Task: estimate the TASK on r2SCAN geometries result for ZnTe (space group F-43m) doped with N to 1.1×10²¹ cm⁻³ (6.25% substitution of Te) (periodic array of neutral dopants, at the undoped r2SCAN+rVV10 lattice, no spin-orbit coupling) (remark: not checked against measurements).
Answer: E_V − E_F (undoped host with the same number of holes in jellium) 0.257 eV